When cubic Mg$_6$Al$_2$N (space group Fm$\bar{3}$m) (cell parameters taken from Mg$_6$In$_2$N) is calculated with PET-OMAD-S (machine-learned potential) (remark: without LO-TO splitting), the highest-frequency Γ mode without LO–TO splitting is 437 1/cm.
We ran DFT-PBEsol on Al$_3$Cu$_3$NbTa (space group P4mm) (remark: without LO-TO splitting) and found that its highest-frequency Γ mode without LO–TO splitting is 347 1/cm.
We ran DFT-PBEsol on tetragonal BaZn$_2$GaSn (space group I4mm) (remark: without LO-TO splitting) and found that its highest-frequency Γ mode without LO–TO splitting is 170 1/cm.
When monoclinic NiCu$_2$Sn$_4$ (space group C2/m) is calculated with DFT-PBEsol (remark: without LO-TO splitting), the highest-frequency Γ mode without LO–TO splitting is 233 1/cm.